Simulation summary

clean monoclinic HfO$_{2}$(001) surface, surface O atom (bonded to Hf, and to C of the adsorbate; 0.7 Å above the adsorbate-free surface's top heavy atom) beside reacted hexafluoroacetylacetone (enol) (split into C5HF6O2 (on Hf and O) and H (on O)), at a coverage of 0.95/nm² by HSE06 ΔSCF on r2SCAN+rVV10 geometries (remark: its lab check passed, but had no case like this; the surface is metastable, as it has a lower form; other products may be lower) => O 1s core ionization energy (relative to the vacuum level of the surface with no adsorbate, calibrated using one experimental peak) 536.69 eV, O 1s chemical shift referenced to the substrate's own O 1s line 0.65 eV
hydroxylated (0001) surface of wurtzite ZnO with 5.6 bridging OH groups per nm², surface O atom (bonded to H and Zn, and to C of the adsorbate; donating an H bond to O; 0.7 Å above the adsorbate-free surface's top heavy atom) beside intact adsorbed C2H4, at a coverage of 0.92/nm² by PBEsol ΔSCF on r2SCAN+rVV10 geometries (remark: the slab has an unscreened polarization field; the slab's own field lowers the top's lines by roughly 0.2 eV against the substrate's; a bond of the surface opens) => O 1s core ionization energy (relative to the vacuum level of the surface with no adsorbate, calibrated using one experimental peak) 535.49 eV, O 1s chemical shift referenced to the substrate's own O 1s line 1.97 eV